Computed values

compound, case, theory, zinc-67 nuclear quadrupole coupling constant (NQCC) [MHz], asymmetry parameter η, net unpaired spin inside the atomic Voronoi polyhedron [electrons], s contribution to the site's PAW-sphere spin magnetisation [electrons], site-projected net spin of p character (PAW sphere) [electrons], d-projected spin magnetization within the atom's PAW sphere [electrons]
B4 zinc(II) oxide, "V(Zn)–Si(Zn), charge +1, spin 1/2, about C1 symmetry, nucleus: Zn with 4 O at 1.93 to 2.01 Å, 2.01 Å from the atom with the most spin", HSE06, 17.1, 0.13, 0.007, -0.004, -0.006, 0.018